Computed values

compound; symmetry; case; method; remark; result
orthorhombic BaMgI4; Pnma, No. 62; -; r2SCAN+rVV10; -; "density 4.18 g/cm³; signed distance to the hull of all other phases (positive above) 82 meV/atom; atomization energy per atom 3.20 eV atom⁻¹"
Ba2CeGeO6; Fm-3m; -; DFT-PBEsol; -; bulk modulus B_0 150 GPa
tetragonal Cs2PbSi; I-42d, No. 122; -; DFT-r2SCAN; -; "density 4.81 g/cm³; signed distance to the hull of all other phases (positive above) 22 meV/atom; atomization energy per atom 2.48 eV atom⁻¹"
MgPtO3; R-3; temperature: 300; DFT-r2SCAN; -; r2SCAN BTE lattice thermal conductivity along c at room temperature 13.75 W/(m K)
orthorhombic Y3BiSb2; Immm, No. 71; spin-orbit: if heavy; the Boltzmann equation for a metal (r2SCAN, scaled by Ziman's formula, with PBEsol's spin-orbit correction); -; ρ_ph(77 K) from Ziman's formula (r2SCAN, with any SOC correction) 4.95 micro-ohm cm
LaGdAl2O6; R32; -; DFT-r2SCAN; -; formation energy from the elements -3.58 eV atom⁻¹
tetragonal CaAu4Zn2(211); I4/mmm, No. 139; -; DFT-r2SCAN; -; specific surface energy 0.84 J m-2
cubic dicalcium germanide; Fm-3m, No. 225; temperature: 300; Boltzmann equation in PET-MAD, on a structure that the potential relaxed and DFT didn't; -; "coherence fraction κ_C/κ_L at room temperature (MLIP, BTE) 4.95 %; 4ph share of the total scattering rate of heat-carrying phonons at room temperature (phonon BTE with an ML potential) 11.3 %; Λ at κ_cum/κ_L = 0.5 (MLP-based phonon BTE, 300 K) 11.5 nm; a-axis lattice thermal conductivity at room temperature (BTE, machine-learned potential) 5.61 W/(m K); BTE-calculated LTC along the b axis at room temperature using a machine-learning force field (MLFF) 5.61 W/(m K); MLIP-based BTE lattice thermal conductivity along c at room temperature 5.61 W/(m K)"
monoclinic MoB2O6; C2, No. 5; -; DFT-HSE06; -; mean atomic volume 15.3 A^3/atom
monoclinic Ba3Sr2Ge2N6; C2/m, No. 12; -; DFT-HSE06; -; "theoretical minimum direct band gap 2.40 eV; density 5.43 g/cm³; signed distance to the hull of all other phases (positive above) 112 meV/atom"
cubic ZrAuAl; F-43m, No. 216; -; DFT-r2SCAN; -; theoretical E_g 0.74 eV
monoclinic Mg5In6; C2/m, No. 12; -; DFT-r2SCAN; -; "density 5.11 g/cm³; signed distance to the hull of all other phases (positive above) 22 meV/atom; atomization energy per atom 2.19 eV atom⁻¹; density of states at the Fermi energy 0.38 per eV per atom"
orthorhombic TlCu3S2; Pbcn, No. 60; -; phonons at Γ and the response to a field (r2SCAN); -; "ε_s (AMSET input) 23.1; effective polar phonon energy 8 meV"
orthorhombic HgZn2Al2; Immm, No. 71; -; r2SCAN+rVV10, from the Fermi surface; -; average plasma frequency ω_p 9.48 eV
triclinic Ba5SrTe2O12; P-1, No. 2; -; r2SCAN+rVV10; -; "density 6.23 g/cm³; signed distance to the hull of all other phases (positive above) 16 meV/atom; atomization energy per atom 5.21 eV atom⁻¹"
rhombohedral Li2TaNbIr2Ga2; R3m, No. 160; -; r2SCAN+rVV10; -; bulk modulus B_0 192 GPa
PbBi2S4; Pnma; wavelength: 193; HSE06 with independent particles, at long wavelengths; -; "long-wavelength refractive index (HSE06-IPA) 3.45; static birefringence Δn (HSE06, IPA) 0.145"
hexagonal SrCo2Al9(10-11); P6/mmm, No. 191; ISPIN = 1; DFT-r2SCAN; -; work function 3.71 eV
orthorhombic TlBaLaSc2Se2S4; Cmmm, No. 65; -; DFT-r2SCAN; -; mean atomic volume 27.5 A^3/atom
delafossite AgTaN2; -; -; DFT-HSE06; -; ε(0) 134.9
rhombohedral Na2NiBeGa4As3; R3m, No. 160; -; DFT-PBEsol; -; total magnetic moment per atom 0.00 μB per atom
hexagonal hafnium(II) oxide(11-22); P-62m, No. 189; -; DFT-r2SCAN; -; specific surface energy 1.75 J m-2
hexagonal CdS2; P6_3/mmc, No. 194; -; DFT-HSE06; -; theoretical E_g 1.01 eV
cubic La2Tm6CP6; Fm-3m, No. 225; -; DFT-r2SCAN; 4f moments left out; "highest magnetic moment on any atom 0.02 μB; abs((N_↑ − N_↓)/(N_↑ + N_↓)) at E_F 6 %"
monoclinic Ni2OsIr2; C2/m, No. 12; -; r2SCAN, from the optical spectrum; -; plasma frequency of the Drude term 4.64 eV
monoclinic Bi3S4Cl(100); C2/m, No. 12; -; DFT-r2SCAN; -; specific surface energy 0.08 J m-2
monoclinic K2MgFe(CN)6; P2_1/c, No. 14; temperature: 300; Boltzmann equation in the hybrid HSE06; -; mode-averaged relative phonon linewidth ⟨Γ/ω⟩ (HSE06 + BTE, 300 K) 12.65 %
trigonal Li3Ta2NbIr3Ga3; P3m1, No. 156; -; DFT-r2SCAN; -; formation energy from the elements -0.66 eV atom⁻¹
4H-BaSrMn2O6; -; -; r2SCAN+U; -; total magnetic moment per atom 0.00 μB per atom
tetragonal BeSiB2P4; I-4, No. 82; temperature: 300; DFT-r2SCAN; -; "maximum directional lattice thermal conductivity at room temperature from the Boltzmann transport equation with r2SCAN 171.34 W/(m K); directionally averaged lattice thermal conductivity κ_l at room temperature for a monoisotopic composition (Peierls–Boltzmann equation, r2SCAN) 172.53 W/(m K); Γ_4ph/Γ_total of heat-carrying phonons at room temperature (r2SCAN, BTE) 3.0 %; phonon MFP at 50% of cumulative κ_L at room temperature from the Boltzmann transport equation with r2SCAN 489.6 nm; BTE-calculated LTC along the a axis at room temperature using r2SCAN 171.34 W/(m K); b-axis κ_l at room temperature obtained by solving the BTE with the r²SCAN functional 171.34 W/(m K)"
hexagonal ZnAl5; P6_3/mmc, No. 194; wavelength: 633, thickness: 10; DFT-PBEsol; -; "average C_abs/V of a small sphere in water (λ = 400–700 nm) 2.3 μm² per μm³; average C_abs/V of a small sphere in water (λ = 700–1350 nm) 0.5 μm² per μm³; mean imaginary relative permittivity ε″ due to interband transitions in the 800–2500 nm range 138.7"
cubic Na3Li3Fe3(PO4)4; I2_13, No. 199; -; r2SCAN+U; the magnetic order is undecided; "highest magnetic moment on any atom 3.36 μB; saturation magnetisation μ_0M_s 0.00 T; energy of the lowest non-ferromagnetic order relative to the ferromagnetic state -1 meV per magnetic atom"